Crystal & System & Method & Remark & ¹H isotropic hyperfine parameter a [MHz] & Smallest-magnitude principal value of the ¹H hyperfine tensor [MHz] & ¹H hyperfine interaction along the principal axis of second-strongest coupling [MHz] & A$_{max}$(¹H) (hyperfine principal value of largest magnitude) [MHz] \\
\hline
amorphous InGaZnO$_4$ (a-InGaZnO$_4$) & H atom (neighbours Ga at 1.74 Å (which has 4 O), Zn at 1.79 Å (4 O); nearest O at 2.45 and 2.48 Å) at an O vacancy holding one H (charge 0; as H on metal; the missing O was bonded to 2 In and 1 Zn; nearest metals In at 2.0 Å, In at 2.0 Å, Zn at 2.2 Å, Ga at 2.9 Å and Ga at 3.0 Å) & HSE06 on r2SCAN geometries & not checked against measurements; a learned potential made the glass; it may ionize in a larger cell; this form is never the stable one in HSE06 & 68.3 & 64.6 & 65.0 & 75.4 \\
amorphous oxide of Ga and Zn in the atomic ratio 1:5 & H atom (neighbours Zn at 1.68 Å (which has 3 O), Zn at 1.70 Å (3 O); nearest O at 2.52 and 2.62 Å) at an O vacancy with one H 3.4 Å away (charge 0; as H on metal; the missing O was bonded to 1 Ga and 3 Zn; the metals nearest to the vacant site are Ga at 1.6 Å, Zn at 1.9 Å, Zn at 2.4 Å, Zn at 2.5 Å and Zn at 3.3 Å) & HSE06 on r2SCAN geometries & not checked against measurements; a learned potential made the glass; the structure isn't a minimum in HSE06; this form is never the stable one in HSE06 & 3.9 & 2.7 & 3.0 & 5.9 \\